Simulation summary

NiCl2(10-14) with one added NiCl2 unit, reaction Ni* + NMe3(g) → Ni(NMe3)* at the added Ni atom (originally bonded to 4 Cl), 1.44 nm² cell / HSE06-D3(BJ)//r2SCAN+rVV10 (remark: not checked against measurements) / ΔE_rxn for the ligand-uptake step: -1.90 eV
[Pb(C2H7O7P2)(H2O)4]⁺ dissolved in water, distorted pentagonal pyramidal, singlet, ligand bound by 2 phosphoryl O, protonated at alcohol O and phosphoryl O ×3; ligand, in any protonation state: 1-hydroxyethane-1,1-diphosphonate / ωB97M-V/SMD//B3LYP-D4 with no outer waters / IAO charge on Pb: 1.30 e / intrinsic atomic orbital charge on the 1-hydroxyethane-1,1-diphosphonate ligand: -0.55 e / average IAO charge per water ligand: 0.06 e / charge of the most positive hydrogen atom in the intrinsic atomic orbital basis: 0.449 e
the 180° domain wall on (010) in polar orthorhombic (Pca21) HfO2, with the tetragonal pattern kept and the polar layers shifted by half a cell, strained across the polar axis by +1.5% along a and 0% along b / HSE06 on r2SCAN+rVV10 geometries (remark: not checked against measurements; no true barrier, as the top lies below an end in this method) / rigid-wall hopping barrier for one step, O staying in its cation tetrahedron: -7.6 mJ/m²
w-BeO:Zn with Zn at 25% of cation sites, stress-free, one quasi-random Be36Zn12O48 cell, single domain / DFT-HSE06 (remark: not checked against measurements) / d33 piezoelectric coefficient: 2.0 pm/V / d31 piezoelectric coefficient: -1.1 pm/V / d15 piezoelectric coefficient: -1.4 pm/V / effective thin-film piezoelectric constant d33,f, clamped in plane, along c: 1.39 pm/V
V_Ga near the SiO2/GaN(1-100) interface, 1.5 Å into the GaN from interface 2, at a site bonded to 4 N / DFT-HSE06 (remark: one site in one model; the defect moves or rebonds away from this site; this method missed its lab check; includes rebonding) / vertical charge transition level above the GaN VBM (charge +1 → 0): 3.36 eV / Franck-Condon shift in the final state of the +1 → 0 charge transition: 2.46 eV / vertical charge transition level above the GaN VBM (charge 0 → +1): -0.06 eV / Franck-Condon shift in the final state of the 0 → +1 charge transition: 0.95 eV / ΔQ (+1/0): 11.8 amu^½ Å
4H-SiC, S_C–V_C, 4H polytype, charge 0, on the C site with 4 Si at 1.88 to 1.90 Å, atom: C with 4 Si at 1.86 to 2.20 Å, 3.0 Å from the defect / HSE06 ΔSCF on r2SCAN geometries (remark: such values missed their lab check) / C 1s binding energy shift with respect to the corresponding site in the pristine bulk: -0.50 eV / C 1s core-level binding energy shift relative to the average over C sites in the perfect crystal: -0.47 eV
the gas-phase ligand exchange RhCl3 + In(CH3)3 → Rh(CH3)Cl2 + In(CH3)2Cl / ωB97M-V//ωB97X-D3(BJ) (remark: not checked against measurements; a ground state's spin is unsure; part of the path wasn't followed, so the barrier may be higher) / ΔH‡(298 K) from separated reactants on the singlet surface: -135.4 kJ/mol
cubic SrTiO3 (Pm-3m) with F on 2.08% of the O sites (1.0×10²¹ cm⁻³), periodic array of neutral dopants, at the undoped r2SCAN lattice, no spin-orbit coupling / LAK on r2SCAN geometries (remark: the same calculation in HSE06 missed its lab check; forms that distort the whole host were lower) / Drude effective mass of the dopant-free host with as many conduction electrons, modelled with rigid bands: 0.769 m_e / unscreened plasmon energy of the undoped host at matched electron density in the rigid-band approximation (RBA): 1.37 eV
interstitial H in amorphous Ga-Zn oxide (Ga:Zn = 1:1), mean over samples / DD-PBE0 + transition-state theory with r2SCAN prefactors (remark: a learned potential made the glass; the activation energy is too high, to judge by measurements) / log10 of the effective defect diffusivity in cm²/s at 100 °C, Fermi level at the conduction band minimum, including trapping at charge -1: -27.1 / log10 of the effective defect diffusivity in cm²/s at 200 °C, Fermi level at the conduction band minimum, including trapping at charge -1: -21.6
CH3CH2OH* → CH3CH2O* + H* on Ir(111) precovered with 2.9 CH2CHCH2/nm², 1.03 nm² cell / harmonic transition-state theory on r2SCAN+rVV10//rev-vdW-DF2 (remark: the same calculation in rev-vdW-DF2 missed its lab check on clean surfaces' barriers) / 200 °C forward rate constant, log10(k/s⁻¹): 6.8 / 300 °C forward rate constant, log10(k/s⁻¹): 7.7 / 400 °C forward rate constant, log10(k/s⁻¹): 8.2
Ga-Zn-O in the amorphous phase (Ga:Zn at. ratio 2:1), Ga atom (neighbours O at 1.83, 1.86 and 1.87 Å; H at 1.57 Å; nearest metal Ga at 2.98 Å; 1.57 Å from the defect) at an O vacancy holding one H (charge -1; as H on metal; the missing O was bonded to 2 Ga and 1 Zn; nearest metals Ga at 1.7 Å, Zn at 2.0 Å, Ga at 2.5 Å, Zn at 3.0 Å and Ga at 3.1 Å) / DFT-r2SCAN (remark: not checked against measurements; a learned potential made the glass; metals trap two of the electrons; without the cell's charged background, about 0.2 eV higher per unit of positive charge; with the core hole its sign may differ) / initial-state Ga 1s binding energy relative to the average for gallium in the defect-free film: 0.07 eV / ΔE_B(Ga 1s, initial state) with respect to the same site in the defect-free cell: 0.25 eV
initial complex formed between AlCl2F and HCl in the gas phase before protolytic cleavage to AlCl3 and HF, singlet / PW6B95-D3(BJ)//ωB97X-D3(BJ) (remark: not checked against measurements) / 298 K enthalpy referenced to the isolated reactants: -40.8 kJ/mol
amorphous-phase GeS2, one N2 molecule, at one cell's bottleneck, centred 2.5 Å from the nearest atom of the undisturbed glass, closest contact N to S 2.93 Å / r2SCAN+rVV10 (remark: a learned potential made the glass) / hop length: 8.6 Å / largest net host-atom displacement for the hop across the barrier: 0.3 Å / barrier height of that single hop above the higher of its two minima, at coarser numerical settings: 0.41 eV / hopping barrier for that one jump from its deeper minimum, using coarser settings: 0.76 eV
Si2Cl6* dissociation to SiCl2SiCl3* + Cl* on the (110) face of Si-terminated Mo3Si carrying 3.0 PF3 per nm², 1.35 nm² cell / optB88-vdW//rev-vdW-DF2 (remark: the same calculation in rev-vdW-DF2 missed its lab check on clean surfaces' barriers; the layer rearranges into a higher form than its reference, and a lower one may exist; any barrier to entering the layer is left out) / E_TS relative to the gas-phase reactant: -0.45 eV
reaction MoI4* + SiCl3* → MoI3* + SiCl3I* on tetragonal MoSi2(110) with a mixed Mo/Si termination / harmonic transition-state theory on optB88-vdW//rev-vdW-DF2 (remark: the same calculation in rev-vdW-DF2 missed its lab check on barriers) / log10 of the forward rate constant in s⁻¹ at 200 °C, per site at unit coverages: 4.8 / log10 of the forward rate constant in s⁻¹ at 300 °C, per site at unit coverages: 6.2 / log10 of the forward rate constant in s⁻¹ at 400 °C, per site at unit coverages: 7.2 / log10 of the reverse rate constant in s⁻¹ at 300 °C, per site at unit coverages: 11.8
alpha-Al2O3 (R-3c), Zn on Al's site next to Zr on Al's site, charge -1, spin 1/2, about C1 symmetry, nucleus: Zr with 6 O at 1.96 to 2.23 Å, part of the defect and with the most spin / PBEsol on HSE06 geometries / net spin within the atom's Voronoi cell: 0.659 electrons